Simulation summary

vdW-DF run on monoclinic Mn1 P1 Te3 [No. 12] (remark: doubtful: it includes the strain energy of another functional's geometry) finished: E_form = 0.06 eV atom⁻¹
PBE+D3(BJ) run on monoclinic sodium metaborate dihydrate [No. 14] finished: directionally averaged hole effective mass (harmonic mean) = 6.293 m0